First-principles data

Q: What does MACE-MPA-0 (machine-learned potential) give for La<sub>2</sub>Mn<sub>2</sub>Al<sub>2</sub>C (space group C2/m, monoclinic)?
A: The lowest optical phonon at the zone centre (negative if imaginary) is 85.67 cm⁻¹.

Q: What does PBEsol give for In2GaPSb2 (space group I-4m2)?
A: The lowest optical phonon at the zone centre (negative if imaginary) is 41.35 cm⁻¹.

Task: estimate the PET-OMat-S (machine-learned potential) result for Pr<sub>2</sub>Ru<sub>2</sub>Al<sub>2</sub>C (space group C2/m, monoclinic).
Answer: lowest optical phonon at the zone centre (negative if imaginary) 96.75 cm⁻¹

Task: estimate the PET-OMat-S (machine-learned potential) result for Ta<sub>2</sub>Co<sub>3</sub>Al (space group P4/mmm, tetragonal).
Answer: lowest optical phonon at the zone centre (negative if imaginary) 78.83 cm⁻¹

Task: estimate the PBEsol result for InBN<sub>2</sub> (space group R3m, rhombohedral).
Answer: lowest optical phonon at the zone centre (negative if imaginary) 159.1 cm⁻¹

Task: estimate the HSE06+D3(BJ) result for C<sub>6</sub>H<sub>4</sub>ClNO<sub>2</sub> (space group P1, triclinic) (under 2 GPa pressure).
Answer: lowest optical phonon at the zone centre (negative if imaginary) 74.00 cm⁻¹

Task: estimate the rev-vdW-DF2 result for Al<sub>6</sub>Te<sub>2</sub>Se<sub>3</sub>S (space group P3m1, trigonal).
Answer: lowest optical phonon at the zone centre (negative if imaginary) 17.83 cm⁻¹

Q: What does r2SCAN give for TaAl<sub>6</sub> (space group C2/m, monoclinic)?
A: The lowest optical phonon at the zone centre (negative if imaginary) is 112.4 cm⁻¹.